Simulation summary

Calculations on the O atom (of those within 4 Å) whose 1s level changes most at an O vacancy holding one H (charge -1; with two electrons trapped on metals) in amorphous InGaZnO4 with LAK ΔSCF on r2SCAN geometries (remark: not checked against measurements; a learned potential made the glass; without the cell's charged background, about 0.2 eV higher per unit of positive charge; some sites may ionize in a larger cell; some sites aren't minima in HSE06; some sites include a lasting rearrangement of the glass; most sites are probably less stable than at charge +1) yield an O 1s ⟨ΔE<sub>b</sub>⟩ over the 5 sites with bonds to 2 In, 1 Ga and 1 Zn (zero at the mean O binding energy of the film without defects) of 0.22 eV, an O 1s ⟨ΔE<sub>b</sub>⟩ over the 3 sites with bonds to 1 In, 1 Ga and 1 Zn (zero at the mean O binding energy of the film without defects) of -0.54 eV and an O 1s core-level binding energy shift relative to the O average in the defect-free film, averaged over the 5 sites bonded to 1 In and 3 Zn of -0.87 eV.
Calculations on a silicon interstitial (Si<sub>i</sub>) in α-quartz SiO<sub>2</sub> (charge +2, atom: O with 3 Si at 1.74 to 1.78 Å, 1.8 Å from the defect) with r2SCAN ΔSCF (remark: such values missed their lab check) yield an O 1s binding energy shift with respect to the pristine bulk of 3.57 eV, an initial-state term of ΔE<sub>B</sub>(O 1s) (defective minus perfect crystal) of 3.92 eV and a final-state term of the O 1s CLS (referenced to the defect-free bulk) of -0.35 eV.